Within DFT-r2SCAN, Zn_Ga (14-fold site) in Rh2NiGa3 [P4/mmm] (on 1 of 12 sublattice sites) is found to have a ΔE_sub of -0.01 eV.
Within OFR2, Ga_Si (5-fold site) in La2VIr4Si3 [P-4m2] (on 1 of 9 sublattice sites) (remark: doubtful: it includes the strain energy of another functional's geometry) is found to have a ΔE_sub of 0.82 eV.
Within DFT (LDA), S_Se (site 2 of 3) in Pd3NiSe8 [C2/m] (on 1 of 24 sublattice sites) (remark: doubtful: it includes the strain energy of another functional's geometry) is found to have a ΔE_sub of -0.20 eV.
Within DFT-PBEsol, Co_Fe in L12-ordered Fe3Pt (on 1 of 24 sublattice sites) is found to have a ΔE_sub of -0.19 eV.
H_O in scheelite hafnium germanate (on 1 of 16 sublattice sites) was studied in BEEF-vdW, where its ΔE_sub equals 5.10 eV.
Re_Mn in Mn2Al [I4/mmm] (on 1 of 18 sublattice sites) was studied in DFT-HSE06, where its ΔE_sub equals -1.81 eV.
Within DFT-r2SCAN, Se_O (site 4 of 4) in BaH2O7Br2 [C2/c] (on 1 of 14 sublattice sites) is found to have a ΔE_sub of 2.40 eV.
Within DFT-PBEsol, Mo substituting for Ni in PdNiGe [P4/nmm] (1 in 8) is found to have a ΔE_sub of 2.37 eV.